Within DFT (r2SCAN), Mn2RuRh (Fm-3m) is found to have a volume per atom of 13.6 Å^3/atom.
KNpTe$_{2}$ (R-3m, No. 166) was studied in DFT-PBE, where its formation energy equals -0.93 eV per atom.
Within DFT (r2SCAN), KAlSiS$_{4}$ (P422, No. 89) is found to have a D$_{calc}$ of 2.01 g cm⁻³ and an atomisation energy per atom of 4.23 eV per atom.
Eu$_{2}$Pd$_{3}$AuGa$_{4}$ (P-4m2, No. 115) was studied in DFT (r2SCAN), where its formation energy equals -0.73 eV per atom.